Computed values

According to SCAN+rVV10, YTaN2 [P3m1] (P3m1 order with 12% unlike pairs) (remark: doubtful: it includes the strain energy of another functional's geometry) has an energy relative to the P63/mmc order of 263.5 meV/atom.

At the PET-MAD-S 1.6 (machine-learned potential) level, trigonal Y2AsSb [P3m1] shows an energy relative to the P63/mmc order of 33.69 meV/atom.